Computed values

Crystal	Space group	Theory	Result
Cs2KAg2F7	I4/mmm	r²SCAN	nearest-neighbour Ag–F distance 2.11 angstrom; nearest-neighbour K–F distance 2.97 angstrom; nearest-neighbour Cs–F distance 3.00 angstrom
Cu$_{4}$Gd$_{4}$Rb$_{2}$S$_{9}$	No. 12	r²SCAN	energy offset ΔE to the next same-spin valence band 0.00 eV
Ba$_{3}$La$_{3}$Se$_{8}$Y	No. 166	r²SCAN+rVV10	resistivity–mean free path product along the worst axis 36.6 ×10⁻¹⁶ Ω m²
thiospinel CoNi$_{2}$S$_{4}$	-	r²SCAN	N_3d(E$_{F}$) of Ni in states/(eV·Ni atom) 0.25; N_3d(E$_{F}$) of Co in states/(eV·Co atom) 0.85; N_3p(E$_{F}$) of S in states/(eV·S atom) 0.31
CuF$_{6}$Li	No. 15	r²SCAN shifted to the HSE06 gap	refractive index in the long-wavelength limit 2.18; ε$_{inf}$ 4.76; n at 589 nm 2.59; zero-frequency electronic birefringence Δn(0) 0.089; birefringence at 589 nm 0.133; photon energy hν at the 1 per micron onset of direct absorption 2.50 eV
Sc3Zr2Sb3	P63/mcm	r²SCAN	imaginary part of the dielectric constant due to interband transitions at 3 eV 11; imaginary part of the dielectric constant due to interband transitions at 5 eV 11
Pd$_{3}$V$_{13}$	No. 38	r²SCAN	N_3d(E$_{F}$) of V in states/(eV·V atom) 0.79; N_4d(E$_{F}$) of Pd in states/(eV·Pd atom) 0.31
O3-type NaS$_{2}$V	-	r²SCAN	local magnetic moment on V 1.79 μB; local magnetic moment on S -0.05 μB